α-aluminum trifluoride, H_i
functional: r²SCAN with HSE06 band edges
(1+/0) defect level above the top of the valence band: 6.64 eV
(1+/0) defect level below the bottom of the conduction band: 3.87 eV
(0/1-) defect level above the top of the valence band: 8.02 eV
(0/1-) defect level below the bottom of the conduction band: 2.49 eV